DFT results

Task: estimate the r2SCAN+SOC result for C7H15B10N [P-1, No. 2].
Answer: valence spin splitting 0.00 meV, valence spin splitting coefficient α 0.00 eV Å, conduction spin splitting 0.00 meV and conduction spin splitting coefficient α 0.00 eV Å

Task: estimate the r2SCAN+SOC result for Cl8 K4 Na1 Rb3 [R-3m, No. 166].
Answer: valence spin splitting 0.00 meV, valence spin splitting coefficient α 0.00 eV Å, conduction spin splitting 0.00 meV and conduction spin splitting coefficient α 0.00 eV Å

Task: estimate the r2SCAN+SOC result for Rb2K2Au2O [Immm].
Answer: valence spin splitting 0.00 meV, valence spin splitting coefficient α 0.00 eV Å, conduction spin splitting 0.00 meV and conduction spin splitting coefficient α 0.00 eV Å

Task: estimate the r2SCAN+SOC result for Cs2HfCl4F2 [C2/m].
Answer: valence spin splitting 0.00 meV, valence spin splitting coefficient α 0.00 eV Å, conduction spin splitting 0.00 meV and conduction spin splitting coefficient α 0.00 eV Å

Task: estimate the r2SCAN+SOC result for Br6 Ir1 K2 Na1 [R-3, No. 148].
Answer: valence spin splitting 0.00 meV, valence spin splitting coefficient α 0.00 eV Å, conduction spin splitting 0.00 meV and conduction spin splitting coefficient α 0.00 eV Å

Task: estimate the r2SCAN+SOC result for Mg5Te4S [I-4m2].
Answer: valence spin splitting 0.00 meV and conduction spin splitting 0.00 meV

Q: What does r2SCAN+SOC give for Cd1 K1 P1 [P4/nmm, No. 129]?
A: The valence spin splitting is 0.00 meV, the valence spin splitting coefficient α is 0.00 eV Å, the conduction spin splitting is 0.00 meV and the conduction spin splitting coefficient α is 0.00 eV Å.

Task: estimate the r2SCAN+SOC result for As3 Ge1 Na1 [P21/m, No. 11].
Answer: valence spin splitting 0.00 meV, valence spin splitting coefficient α 0.00 eV Å, conduction spin splitting 0.00 meV and conduction spin splitting coefficient α 0.00 eV Å

Task: estimate the r2SCAN+SOC result for O7 P4 [P21/c, No. 14].
Answer: valence spin splitting 0.00 meV, valence spin splitting coefficient α 0.00 eV Å, conduction spin splitting 0.00 meV and conduction spin splitting coefficient α 0.00 eV Å

Task: estimate the r2SCAN+SOC result for TlBr2F [C2/m].
Answer: valence spin splitting 0.00 meV, valence spin splitting coefficient α 0.00 eV Å, conduction spin splitting 0.00 meV and conduction spin splitting coefficient α 0.00 eV Å

Q: What does r2SCAN+SOC give for KCd4AsP2 [R-3m]?
A: The valence spin splitting is 0.00 meV, the valence spin splitting coefficient α is 0.00 eV Å, the conduction spin splitting is 0.00 meV and the conduction spin splitting coefficient α is 0.00 eV Å.

Task: estimate the r2SCAN+SOC result for Al2 Cl6 O1 Sn1 [P21/c, No. 14].
Answer: valence spin splitting 0.00 meV, valence spin splitting coefficient α 0.00 eV Å, conduction spin splitting 0.00 meV and conduction spin splitting coefficient α 0.00 eV Å

Q: What does r2SCAN+SOC give for C26H24N2O6 [P-1, No. 2]?
A: The valence spin splitting is 0.00 meV, the valence spin splitting coefficient α is 0.00 eV Å, the conduction spin splitting is 0.00 meV and the conduction spin splitting coefficient α is 0.00 eV Å.

Task: estimate the r2SCAN+SOC result for C10H10N8O6S [C2/c, No. 15].
Answer: valence spin splitting 0.00 meV, valence spin splitting coefficient α 0.00 eV Å, conduction spin splitting 0.00 meV and conduction spin splitting coefficient α 0.00 eV Å

Q: What does r2SCAN+SOC give for Ca1 Cl6 Cs2 Sn1 [Fm-3m, No. 225]?
A: The valence spin splitting is 0.00 meV, the valence spin splitting coefficient α is 0.00 eV Å, the conduction spin splitting is 0.00 meV and the conduction spin splitting coefficient α is 0.00 eV Å.

Task: estimate the r2SCAN+SOC result for Hg1 Mg1 Se2 [C2/m, No. 12].
Answer: valence spin splitting 0.00 meV, valence spin splitting coefficient α 0.00 eV Å, conduction spin splitting 0.00 meV and conduction spin splitting coefficient α 0.00 eV Å

Task: estimate the r2SCAN+SOC result for LaAg3F6 [P21/c].
Answer: valence spin splitting 0.00 meV, valence spin splitting coefficient α 0.00 eV Å, conduction spin splitting 0.00 meV and conduction spin splitting coefficient α 0.00 eV Å

Q: What does r2SCAN+SOC give for F1 H1 Mg1 [Pmn21, No. 31]?
A: The valence spin splitting is 0.00 meV and the conduction spin splitting is 0.00 meV.

Task: estimate the r2SCAN+SOC result for Cl1 P1 Se3 [P21, No. 4].
Answer: valence spin splitting 15 meV, conduction spin splitting 0.00 meV and conduction spin splitting coefficient α 0.17 eV Å

Q: What does r2SCAN+SOC give for hilgardite-3A (Ca2B5O9Cl·H2O) [P1]?
A: The valence spin splitting is 0.00 meV and the conduction spin splitting is 0.00 meV.

Q: What does r2SCAN+SOC give for C24H30CdN4O10S2 [C2, No. 5]?
A: The valence spin splitting is 0.00 meV and the conduction spin splitting is 0.00 meV.

Q: What does r2SCAN+SOC give for Rb2AgNbSe4 [Fddd]?
A: The valence spin splitting is 0.00 meV, the valence spin splitting coefficient α is 0.00 eV Å, the conduction spin splitting is 0.00 meV and the conduction spin splitting coefficient α is 0.00 eV Å.

Q: What does r2SCAN+SOC give for Ag1 Ce2 Cs3 Se6 [C2/m, No. 12]?
A: The valence spin splitting is 0.00 meV, the valence spin splitting coefficient α is 0.00 eV Å, the conduction spin splitting is 0.00 meV and the conduction spin splitting coefficient α is 0.00 eV Å.

Task: estimate the r2SCAN+SOC result for Ga1 Nb1 O6 Sr2 [I4/m, No. 87].
Answer: valence spin splitting 0.00 meV, valence spin splitting coefficient α 0.00 eV Å, conduction split off energy 0.10 eV, conduction spin splitting 0.00 meV and conduction spin splitting coefficient α 0.00 eV Å

Task: estimate the r2SCAN+SOC result for Rb3Au2TlSb2 [Pm].
Answer: valence spin splitting 24 meV, valence spin splitting coefficient α 0.40 eV Å, conduction spin splitting 31 meV and conduction spin splitting coefficient α 0.50 eV Å

Q: What does r2SCAN+SOC give for B1 O3 Y1 [Pnma, No. 62]?
A: The valence spin splitting is 0.00 meV, the valence spin splitting coefficient α is 0.00 eV Å, the conduction spin splitting is 0.00 meV and the conduction spin splitting coefficient α is 0.00 eV Å.

Q: What does r2SCAN+SOC give for B1 Be2 Cl1 O3 [R-3c, No. 167]?
A: The valence spin splitting is 0.00 meV, the valence spin splitting coefficient α is 0.00 eV Å, the conduction spin splitting is 0.00 meV and the conduction spin splitting coefficient α is 0.00 eV Å.

Q: What does r2SCAN+SOC give for Ag6 S1 Se2 [C2/c, No. 15]?
A: The valence spin splitting is 0.00 meV, the valence spin splitting coefficient α is 0.00 eV Å, the conduction spin splitting is 0.00 meV and the conduction spin splitting coefficient α is 0.00 eV Å.

Task: estimate the r2SCAN+SOC result for O5 Pa1 Rb5 [C2/c, No. 15].
Answer: valence spin splitting 0.00 meV, valence spin splitting coefficient α 0.00 eV Å, conduction spin splitting 0.00 meV and conduction spin splitting coefficient α 0.00 eV Å

Task: estimate the r2SCAN+SOC result for Ge3 Li3 P7 [P21/m, No. 11].
Answer: valence spin splitting 0.00 meV, valence spin splitting coefficient α 0.00 eV Å, conduction spin splitting 0.00 meV and conduction spin splitting coefficient α 0.00 eV Å

Task: estimate the r2SCAN+SOC result for Cd2 Hg2 Mg1 Te5 [I-4m2, No. 119].
Answer: valence spin splitting 0.00 meV, valence spin splitting coefficient α 0.12 eV Å, conduction spin splitting 0.00 meV and conduction spin splitting coefficient α 0.11 eV Å

Task: estimate the r2SCAN+SOC result for CsLiTiO3 [Cmcm].
Answer: valence spin splitting 0.00 meV, valence spin splitting coefficient α 0.00 eV Å, conduction spin splitting 0.00 meV and conduction spin splitting coefficient α 0.00 eV Å